Computed values

CaGe4LaRh4 (P4/mmm, No. 123) by MACE-MPA-0 (machine-learned potential) → cell volume per atom 18.7 Å^3/atom